First-principles data

According to r²SCAN, Au3Cs2 in Immm, orthorhombic has a center of gravity of the occupied Au d-projected DOS of -4.05 eV.
According to r2SCAN+rVV10, PtIn2GeS5 in C2/m has a density of 5.51 g/cm3, a signed distance to the hull of all other phases (positive above) of 45 meV atom⁻¹ and a cohesive energy per atom of 4.06 eV/atom.